Simulation summary

When dissociative electron attachment to gas-phase AlHBr2 yielding Br⁻ and AlHBr is calculated with B2GP-PLYP-D3(BJ)//ωB97X-D3(BJ) (remark: not checked against measurements), the thermochemical threshold at 0 K is 1.04 eV.
When the gas-phase dissociative ionization e⁻ + Si(NMe2)2(OMe) → Si(NMe2)(OMe) + NMe2⁺ + 2 e⁻ is calculated with B2GP-PLYP-D3(BJ)//ωB97X-D3(BJ) (remark: not checked against measurements; a ground state's spin is unsure; the ion is taken intact, though it has a lower isomer), the thermochemical threshold at 0 K is 10.70 eV.